{"formula": "4H-SiC", "case": "vacancy-aluminum pair (v_{C}–Al_{Si}), 4H polytype, charge -2, Cs symmetry, local vibrational mode: the 2nd highest of 3, mostly of atoms other than the defect's Al, in a phonon gap", "xc": "DFT (r2SCAN)", "greater of the fractional contributions to the mode kinetic energy from the 2 C neighbours 2.05 Å away from the Al of the defect": 0.31, "squared amplitude of the normalised mass-weighted eigenvector on a C atom 2.05 Å from the defect Al, smaller of 2 such values": 0.30, "fraction of the mode's kinetic energy localized on the defect's Al atom": 0.04}
{"formula": "β-Ga2O3", "sg": "C2/m", "case": "Ca on Ga's site next to interstitial Li, charge +1, spin 1/2, on the Ga site with 6 O at a mean 2.00 Å, about C1 symmetry, nucleus: Ga with 6 O at 1.94 to 2.07 Å, 4.39 Å from the atom with the most spin", "xc": "hybrid DFT (HSE06)", "CQ(⁶⁹Ga) [MHz]": 11.2, "asymmetry parameter η": 0.25, "Voronoi spin population of the atom [electrons]": 0.000, "atomic d spin population ρd (PAW sphere) [electrons]": 0.001}
{"formula": "hydroxylated monoclinic ZrO2 (-111) facet with 4.5 μ-OH groups per nm²", "case": "Cl atom (in Cl3Ti; bonded to Ti, and to Zr of the surface; Cl-Ti 2.38 Å, Cl-surface Zr 2.76 Å) of the adsorbed product of the step O-H* + TiCl4 → O-TiCl3* + HCl, at a coverage of 0.75/nm²", "xc": "r2SCAN ΔSCF on r2SCAN+rVV10 geometries", "remark": "its lab check passed, but had no case like this; the product may have lower forms", "Cl 2p3/2 binding energy (referenced to the vacuum level of the adsorbate-free surface, calibrated to one measured line) [eV]": 203.36}
{"formula": "Ni(111) with an adatom", "case": "reaction Ni* + 2 HCl(g) + 2 pyridine(g) → NiCl2(py)2(g) + H2(g) (py = pyridine) at the added Ni atom (originally bonded to 3 Ni), 1.30 nm² cell", "xc": "RPBE//r2SCAN+rVV10", "remark": "not checked against measurements; a structure isn't fully relaxed; another spin state is close in energy", "ΔE_rxn per atom removed (overall reaction) [eV]": -1.54}
{"formula": "rock-salt MgO", "case": "vacancy-titanium pair (v_{Mg}–Ti_{Mg}), charge +2, spin 1, about C2v symmetry, nucleus: O with 5 Mg at 2.13 to 2.24 Å, with the most spin, mean of 2 alike", "xc": "DD-PBE0 on HSE06 geometries", "remark": "HSE06, which gave the structure, may spread the hole too far", "¹⁷O Fermi contact term [MHz]": -25.8, "electron–nuclear dipolar coupling constant T for ¹⁷O (A∥ = A_iso + 2T) [MHz]": -61.0, "eQV_zz/h at the ¹⁷O nucleus [MHz]": -15.5, "Voronoi spin population of the atom [electrons]": 0.832}
{"formula": "ordered AlSb0.125As0.875", "sg": "No. 216", "case": "bromine atom occupying an antimony lattice site, chemically ordered alloy", "xc": "hybrid DFT (HSE06)", "remark": "a further charge may be stable", "highest stable charge q [e]": 2, "lowest stable net charge [e]": 0.00}
{"formula": "gas-phase abstraction Mo((CH3)3CN)2(N(CH3)2)2 + CH3 → Mo((CH3)3CN)2(CH3NCH2)(N(CH3)2) + CH4", "xc": "transition-state theory with Eckart tunneling on ωB97M-V//ωB97X-D3(BJ)", "remark": "not checked against measurements", "log10 k at 100 °C (high-pressure limit, k in cm³ molecule⁻¹ s⁻¹)": -17.8, "log10 k at 200 °C (high-pressure limit, k in cm³ molecule⁻¹ s⁻¹)": -17.0, "log10 k at 300 °C (high-pressure limit, k in cm³ molecule⁻¹ s⁻¹)": -16.4, "log10 k at 400 °C (high-pressure limit, k in cm³ molecule⁻¹ s⁻¹)": -16.0}
{"formula": "bond-breaking step that turns adsorbed SiHCl3 into adsorbed SiHCl2 plus chlorine adatom on Si/Ti-terminated Ti5Si3(0001)", "xc": "optB88-vdW//rev-vdW-DF2", "remark": "the same calculation in rev-vdW-DF2 missed its lab check; the saddle has no imaginary mode on a rigid slab; the program warned about an electronic state; the barrier may be too low, as DFT didn't follow the whole path; it probably has a faster way to split", "transition-state energy referenced to the vapour-phase reactant [eV]": -2.56}
{"formula": "rutile SnO2", "sg": "P42/mnm", "case": "Ir on Sn's site, net spin 1 μB at charge +2 and 2 μB at charge +1", "xc": "HISS", "remark": "such values missed their lab check", "Franck–Condon shift dFC in charge state +2, from the geometry of charge state +1 [eV]": 0.79, "mean number of phonons emitted (Huang–Rhys factor) on relaxing in charge state +2 from the charge +1 geometry": 16, "1D effective phonon energy ħΩ, charge +2, +2/+1 CCD [meV]": 40, "Franck–Condon shift dFC in charge state +1, from the geometry of charge state +2 [eV]": 0.89, "mean number of phonons emitted (Huang–Rhys factor) on relaxing in charge state +1 from the charge +2 geometry": 17, "1D effective phonon energy ħΩ, charge +1, +2/+1 CCD [meV]": 44}
{"formula": "MoP", "sg": "No. 187", "case": "O trapped at a vacancy of Mo, O coordinated by 2 Mo and 4 P, vacancy formation energy included, O referenced to O2 gas and removed Mo to elemental Mo", "xc": "RPBE on rescaled r2SCAN geometries", "remark": "not checked against measurements", "solution energy E_sol excluding zero-point energy [eV]": 1.85, "impurity solution energy after r2SCAN zero-point correction [eV]": 1.88}
{"formula": "hydroxylated m-HfO2(-111) (2.3 terminal OH and 2.3 μ-OH per nm²)", "case": "band of the symmetric Ga-C stretch of CH2 bonded to C and Ga (2 modes per cell) at the reacting site after the step O-H* + GaEt3 → O-GaEt2* + C2H6, computational cell 1.3 nm² in area", "xc": "DFT (PBEsol)", "remark": "not checked against measurements; the product may have lower forms; less sure, as it couples to atoms that were held; rough, from few k-points", "IR intensity per cell summed over both in-plane directions [km/mol]": 500}
{"formula": "reaction 2 Co(iPr-dad)2(g) + SiHCl3(g) → Co2Si(s) + 21/2 C2H4(g) + 8 HCN(g) + 3 CH4(g) + 3 HCl(g)", "case": "iPr-dad: 1,4-diisopropyl-1,4-diazabutadiene", "xc": "RPBE//rev-vdW-DF2", "remark": "this method missed its lab check, putting depositions too far uphill", "reaction energy from total electronic energies [eV]": 12.77, "ΔrG at 200 °C, pi = 1 bar for every gas [eV]": -5.67, "ΔrG at 300 °C, pi = 1 bar for every gas [eV]": -9.09, "ΔrG at 400 °C, pi = 1 bar for every gas [eV]": -12.47}